Formula	Space group	Case	Theory	Remark	Result
beta-Si3N4	P63/m	Sb on Si's site, net spin 1 μB at charge -2 and 0 μB at charge -3	HISS	it has rearranged away from the named sites; one vibration describes it poorly; such values missed their lab check	Huang–Rhys factor for lattice relaxation after the charge-state change -3 → -2, evaluated in charge state -2 36; accepting-mode phonon energy ħΩ for charge state -2, along the -2/-3 configuration coordinate 41 meV; Huang–Rhys factor for lattice relaxation after the charge-state change -2 → -3, evaluated in charge state -3 22; accepting-mode phonon energy ħΩ for charge state -3, along the -2/-3 configuration coordinate 48 meV; photoluminescence linewidth at 0 K for recombination of a valence-band hole with the defect in charge state -3 0.47 eV
low quartz (silica)	-	iridium at an interstitial site, total magnetic moment 0 μB for q = -1 and 1 μB for q = -2, metastable configuration at q = -2	HISS	one vibration describes it poorly; from an extrapolated curve; such values missed their lab check	Huang–Rhys factor for lattice relaxation after the charge-state change -1 → -2, evaluated in charge state -2 110
monoclinic hafnia	-	hafnium monovacancy, total magnetic moment 1 μB for q = -1 and 0 μB for q = -2, metastable configuration at q = -2	HSE06	one charge is never the lowest (negative U); one vibration describes it poorly; such values missed their lab check	Huang–Rhys factor for lattice relaxation after the charge-state change -2 → -1, evaluated in charge state -1 78; accepting-mode phonon energy ħΩ for charge state -1, along the -1/-2 configuration coordinate 19 meV; Huang–Rhys factor for lattice relaxation after the charge-state change -1 → -2, evaluated in charge state -2 60; accepting-mode phonon energy ħΩ for charge state -2, along the -1/-2 configuration coordinate 29 meV; FWHM at 0 K of the luminescence from electron capture by a centre of charge -1 0.49 eV
HfZrO4	Pc	Pt on Hf's site, net spin 1 μB at charge -1 and 0 μB at charge -2, in a metastable form at charge -2	HSE06	one vibration describes it poorly; such values missed their lab check	Huang–Rhys factor for lattice relaxation after the charge-state change -2 → -1, evaluated in charge state -1 42; accepting-mode phonon energy ħΩ for charge state -1, along the -1/-2 configuration coordinate 29 meV; Huang–Rhys factor for lattice relaxation after the charge-state change -1 → -2, evaluated in charge state -2 43; accepting-mode phonon energy ħΩ for charge state -2, along the -1/-2 configuration coordinate 30 meV; FWHM at 0 K of the luminescence from electron capture by a centre of charge -1 0.52 eV
Si2N2O	Cmc21	interstitial H, net spin 0 μB at charge +1 and 1 μB at charge 0	DD-r²SCAN	a lower electronic state was found; one charge is never the lowest (negative U); one vibration describes it poorly; from an extrapolated curve; such values missed their lab check	Huang–Rhys factor for lattice relaxation after the charge-state change +1 → 0, evaluated in charge state 0 53
wurtzite aluminum nitride	P63mc	germanium at the aluminum position, total magnetic moment 1 μB for q = 0 and 0 μB for q = -1	DD-r²SCAN	one charge is never the lowest (negative U); one vibration describes it poorly; such values missed their lab check	Huang–Rhys factor for lattice relaxation after the charge-state change -1 → 0, evaluated in charge state 0 32; accepting-mode phonon energy ħΩ for charge state 0, along the 0/-1 configuration coordinate 41 meV; Huang–Rhys factor for lattice relaxation after the charge-state change 0 → -1, evaluated in charge state -1 32; accepting-mode phonon energy ħΩ for charge state -1, along the 0/-1 configuration coordinate 56 meV; photoluminescence linewidth at 0 K for recombination of a valence-band hole with the defect in charge state -1 0.51 eV
corundum (aluminum oxide)	-	bromine at the oxygen position, total magnetic moment 1 μB for q = +2 and 0 μB for q = +1, metastable configuration at q = +2	HISS	one charge is never the lowest (negative U); one vibration describes it poorly; such values missed their lab check	Huang–Rhys factor for lattice relaxation after the charge-state change +1 → +2, evaluated in charge state +2 41; accepting-mode phonon energy ħΩ for charge state +2, along the +2/+1 configuration coordinate 25 meV; Huang–Rhys factor for lattice relaxation after the charge-state change +2 → +1, evaluated in charge state +1 65; accepting-mode phonon energy ħΩ for charge state +1, along the +2/+1 configuration coordinate 34 meV; FWHM at 0 K of the luminescence from electron capture by a centre of charge +2 0.60 eV
beta-Ga2O3	C2/m	As on O's site, on the O site with 3 Ga neighbours at a mean 1.91 Å, net spin 0 μB at charge +1 and 1 μB at charge 0, in a metastable form at charge +1	r²SCAN	a lower electronic state was found; one charge is never the lowest (negative U); one vibration describes it poorly; such values missed their lab check	Huang–Rhys factor for lattice relaxation after the charge-state change 0 → +1, evaluated in charge state +1 31; accepting-mode phonon energy ħΩ for charge state +1, along the +1/0 configuration coordinate 42 meV; accepting-mode phonon energy ħΩ for charge state 0, along the +1/0 configuration coordinate 38 meV
diamond cubic silicon	Fd-3m	tellurium-vacancy complex (V_Si–Te_Si), total magnetic moment 1 μB for q = -1 and 0 μB for q = -2	DD-r²SCAN	it has rearranged away from the named sites; one vibration describes it poorly; such values missed their lab check	Huang–Rhys factor for lattice relaxation after the charge-state change -2 → -1, evaluated in charge state -1 34; accepting-mode phonon energy ħΩ for charge state -1, along the -1/-2 configuration coordinate 8 meV; Huang–Rhys factor for lattice relaxation after the charge-state change -1 → -2, evaluated in charge state -2 46; accepting-mode phonon energy ħΩ for charge state -2, along the -1/-2 configuration coordinate 7 meV; photoluminescence linewidth at 0 K for recombination of a valence-band hole with the defect in charge state -2 0.03 eV
IGZO (InGaZnO4)	P2/m	fluorine at an interstitial site, ordered-cation model, N↑ − N↓ equivalent to 1 μB at q = 0 and 0 μB at q = -1	HSE06	one vibration describes it poorly; such values missed their lab check	Huang–Rhys factor for lattice relaxation after the charge-state change -1 → 0, evaluated in charge state 0 38; accepting-mode phonon energy ħΩ for charge state 0, along the 0/-1 configuration coordinate 20 meV; Huang–Rhys factor for lattice relaxation after the charge-state change 0 → -1, evaluated in charge state -1 65; accepting-mode phonon energy ħΩ for charge state -1, along the 0/-1 configuration coordinate 26 meV
monoclinic zirconium dioxide	-	lithium at the zirconium position, total magnetic moment 0 μB for q = -1 and 1 μB for q = -2	r²SCAN	one charge is never the lowest (negative U); one vibration describes it poorly; from an extrapolated curve; such values missed their lab check	Huang–Rhys factor for lattice relaxation after the charge-state change -2 → -1, evaluated in charge state -1 31; Huang–Rhys factor for lattice relaxation after the charge-state change -1 → -2, evaluated in charge state -2 110
4H-silicon carbide	-	hydrogen–nitrogen complex (H_i–N_C), C_k site, net magnetic moment 0 μB when the charge is +2 and 1 μB when it is +1	HSE06	a lower electronic state was found; it has rearranged away from the named sites; one charge is never the lowest (negative U); the pair isn't bound at some charges; one vibration describes it poorly; from an extrapolated curve; such values missed their lab check	Huang–Rhys factor for lattice relaxation after the charge-state change +2 → +1, evaluated in charge state +1 17